Computed values

1. amorphous InGaZnO4 of low density (4.75 g/cm³), Ga atom (bonded to 4 O at 1.84 to 1.85 Å), defect-free, quenched sample 1: LAK on r2SCAN geometries (remark: such values missed their lab check; a learned potential made the glass) quadrupole interaction constant C_Q of the ⁷¹Ga nucleus -6.3 MHz